compound, space group, theory, theoretical energy gap [eV], measured
cubic TaAl, "Pm-3m, no. 221", r2SCAN+SOC, 0.0, "TaAl (phase not stated): band gap = 0 eV (metallic, no gap)"
CdMg3Se4, Pmm2, HSE03, 2.7, -